- melt-quenched amorphous Ta$_{0.66}$Hf$_{0.18}$Sr$_{0.11}$Lu$_{0.05}$O$_{2.2}$: DFT (r2SCAN) (remark: a learned potential made the glass) ε$_{s}$ 18.9
- amorphous Al73La16Ti11 oxide: DFT (r2SCAN) (remark: a learned potential made the glass) ε$_{s}$ 13.4
- melt-quenched amorphous silicon zirconium oxynitride (Si$_{0.9}$Zr$_{0.1}$O$_{0.138}$N$_{1.241}$): DFT (r2SCAN) (remark: a learned potential made the glass) ε$_{s}$ 10.1
- melt-quenched amorphous Y$_{0.83}$Sc$_{0.17}$O$_{x}$: DFT (r2SCAN) (remark: a learned potential made the glass) ε$_{s}$ 18.5
- melt-quenched amorphous silicon-nitrogen-hydrogen (39 at.% Si, 34 at.% N and 27 at.% H, mass density 2.230 g cm⁻³): DFT (r2SCAN) (remark: a learned potential made the glass) ε$_{s}$ 6.68
- melt-quenched amorphous boron silicon oxynitride (B$_{0.61}$Si$_{0.39}$O$_{1.43}$N$_{0.177}$): DFT (r2SCAN) (remark: a learned potential made the glass) ε$_{s}$ 3.84
- melt-quenched amorphous Hf$_{0.81}$Si$_{0.19}$O$_{x}$: DFT (r2SCAN) (remark: a learned potential made the glass) ε$_{s}$ 15.5
- non-crystalline TaTiO<sub>x</sub> (Ta:Ti = 64:36): DFT (r2SCAN) (remark: a learned potential made the glass) ε$_{s}$ 22.8
- melt-quenched amorphous scandium hafnium lanthanum aluminum oxynitride (Sc$_{0.29}$Hf$_{0.27}$La$_{0.27}$Al$_{0.17}$O$_{0.817}$N$_{0.545}$): DFT (r2SCAN) (remark: a learned potential made the glass) ε$_{s}$ 22.3
- amorphous As6Se67S27: DFT (r2SCAN) (remark: a learned potential made the glass) ε$_{s}$ 7.73
- melt-quenched amorphous Nb$_{0.59}$Ta$_{0.41}$O$_{x}$: DFT (r2SCAN) (remark: a learned potential made the glass) ε$_{s}$ 21.9
- melt-quenched amorphous silicon calcium oxynitride (Si$_{0.73}$Ca$_{0.27}$O$_{1.323}$N$_{0.271}$): DFT (r2SCAN) (remark: a learned potential made the glass) ε$_{s}$ 8.04
- amorphous Si61Al15Zr13B11 oxynitride with 45% N: DFT (r2SCAN) (remark: a learned potential made the glass) ε$_{s}$ 8.93
- melt-quenched amorphous aluminum yttrium oxynitride (Al$_{0.53}$Y$_{0.47}$O$_{0.83}$N$_{0.447}$): DFT (r2SCAN) (remark: a learned potential made the glass) ε$_{s}$ 14.7
- amorphous Ge35Te40S25: DFT (r2SCAN) (remark: a learned potential made the glass) ε$_{s}$ 17.0
- melt-quenched amorphous Sn$_{0.8}$In$_{0.12}$Si$_{0.08}$O$_{1.94}$: DFT (r2SCAN) (remark: a learned potential made the glass) ε$_{s}$ 14.0
- melt-quenched amorphous Hf$_{0.49}$La$_{0.27}$Zr$_{0.24}$O$_{1.86}$: DFT (r2SCAN) (remark: a learned potential made the glass) ε$_{s}$ 22.0
- melt-quenched amorphous silicon aluminum oxynitride (Si$_{0.6}$Al$_{0.4}$O$_{0.554}$N$_{0.831}$): DFT (r2SCAN) (remark: a learned potential made the glass) ε$_{s}$ 8.75
- melt-quenched amorphous Sn$_{0.57}$In$_{0.2}$Si$_{0.14}$Zn$_{0.09}$O$_{1.81}$: DFT (r2SCAN) (remark: a learned potential made the glass) ε$_{s}$ 13.0
- amorphous Ti42Ta28Hf20Si10 oxide: DFT (r2SCAN) (remark: a learned potential made the glass) ε$_{s}$ 18.3
- melt-quenched amorphous Al$_{0.39}$La$_{0.37}$Mg$_{0.24}$O$_{1.38}$: DFT (r2SCAN) (remark: a learned potential made the glass) ε$_{s}$ 14.8
- melt-quenched amorphous Te$_{0.36}$Ge$_{0.34}$Se$_{0.3}$: DFT (r2SCAN) (remark: a learned potential made the glass) ε$_{s}$ 17.5
- melt-quenched amorphous Te$_{0.37}$Ge$_{0.33}$Se$_{0.2}$S$_{0.1}$: DFT (r2SCAN) (remark: a learned potential made the glass) ε$_{s}$ 16.2
- amorphous Zn44Sn34Mg22 oxide: DFT (r2SCAN) (remark: a learned potential made the glass) ε$_{s}$ 13.1